{"compound": "MgAs2Te2Se2", "space_group": "R-3m", "method": "AMSET without the carriers' screening of phonons (r2SCAN's bands fitted to HSE06's, with spin-orbit coupling)", "ratio of POP to total scattering rate for electrons in the pristine crystal at T = 300 K [%]": 93, "AMSET n-type PF_best/PF_worst at 300 K and the optimal doping for the best axis": 288.8, "maximum n-type power factor along the best axis at 300 K (AMSET) [μW/(cm K²)]": 5.1, "electrical conductivity at an electron concentration of 10¹⁹ cm⁻³ and 300 K (AMSET) [S/cm]": 246, "μn from AMSET at 300 K and 10¹⁹ electrons/cm³ [cm²/(V s)]": 153}